compound & space group & case & method & remark & result \\
\hline
Cu3Au-type Cu$_3$Pd & - & - & GGA-PBE & - & mean density of states in a window of roughly ±0.4 eV centred on E$_F$ 0.367 states/eV per atom; polycrystalline shear modulus in the Voigt-Reuss-Hill approximation 48.41 GPa; Young's modulus (Voigt–Reuss–Hill average) 131.0 GPa; C$_{11}$ 184.9 GPa; C$_{12}$ 130.6 GPa; C$_{44}$ 71.24 GPa \\
Ti3Nb2C2N3 & Imm2 & - & r²SCAN & - & mean density of states in a window of roughly ±0.4 eV centred on E$_F$ 0.391 states/eV per atom \\
WC-type NbN & - & - & GGA-PBEsol & - & mean density of states in a window of roughly ±0.4 eV centred on E$_F$ 0.132 states/eV per atom \\
InTi$_3$O$_6$ & R3, No. 146 & - & GGA-PBEsol & - & mean density of states in a window of roughly ±0.4 eV centred on E$_F$ 0.555 states/eV per atom; spin polarization near E$_F$ 54.24 %; maximum site-projected spin moment 0.641 μ_B; mixing enthalpy with respect to R-3c In$_2$O$_3$ and R-3c Ti$_2$O$_3$ 102.5 meV/atom \\
PdNiGeSi & Pmm2 & - & GGA-PBE & - & mean density of states in a window of roughly ±0.4 eV centred on E$_F$ 0.293 states/eV per atom \\
ordered Hf$_{0.75}$Zr$_{0.25}$N & Pm-3m, No. 221 & - & GGA-PBE & - & mean density of states in a window of roughly ±0.4 eV centred on E$_F$ 0.313 states/eV per atom; polycrystalline shear modulus in the Voigt-Reuss-Hill approximation 157.8 GPa; Young's modulus (Voigt–Reuss–Hill average) 395.3 GPa; C$_{11}$ 586.9 GPa; C$_{12}$ 106.1 GPa; C$_{44}$ 118.3 GPa \\
SnTaSe$_4$ & P-3m1, No. 164 & - & r²SCAN+rVV10 & - & mean density of states in a window of roughly ±0.4 eV centred on E$_F$ 0.288 states/eV per atom \\
InHgPt & P3m1, No. 156 & substitutional Si on the In site (site 3 of 3), 1/12 substitution & r²SCAN & - & mean density of states in a window of roughly ±0.4 eV centred on E$_F$ 0.342 states/eV per atom \\
Li3Ag3Sn2 & Pmm2 & neutral Sn vacancy (site 1 of 2), under -1% of biaxial strain in the (001) plane (on the ordered crystal's own axes), 32-atom cell & optB88-vdW & - & mean density of states in a window of roughly ±0.4 eV centred on E$_F$ 0.286 states/eV per atom \\
AlHf & P-6m2, No. 187 & - & GGA-PBEsol & - & mean density of states in a window of roughly ±0.4 eV centred on E$_F$ 0.935 states/eV per atom \\
ordered GaP$_{0.5}$Sb$_{0.5}$ & R3m, No. 160 & - & GGA-PBE & - & mean density of states in a window of roughly ±0.4 eV centred on E$_F$ 0.060 states/eV per atom \\
TiMo5Co4Si6 & Amm2 & - & r²SCAN & - & mean density of states in a window of roughly ±0.4 eV centred on E$_F$ 0.560 states/eV per atom; mixing enthalpy with respect to Cmcm Ti$_3$Co$_2$Si$_3$ and Cmcm Mo$_3$Co$_2$Si$_3$ -31.14 meV/atom \\
VZr$_4$C$_5$ & R-3m, No. 166 & substitutional B on the C site (site 2 of 3), 20% B-doped & vdW-DF & - & mean density of states in a window of roughly ±0.4 eV centred on E$_F$ 0.341 states/eV per atom \\
Mg$_2$Ca & P6$_3$/mmc, No. 194 & - & PBEsol+D3(BJ) & doubtful & mean density of states in a window of roughly ±0.4 eV centred on E$_F$ 0.726 states/eV per atom \\
Bi$_3$Th$_5$ & P6$_3$/mcm, No. 193 & substitutional Sn on the Bi site, 8.33% Sn-doped & r²SCAN+SOC & - & mean density of states in a window of roughly ±0.4 eV centred on E$_F$ 1.020 states/eV per atom \\
W4Mo2Ir3Ag3 & Pm & neutral Mo vacancy (next to 4 Ag, 4 Ir, 1 Mo and 3 W), 24-atom cell & r²SCAN & - & mean density of states in a window of roughly ±0.4 eV centred on E$_F$ 0.635 states/eV per atom \\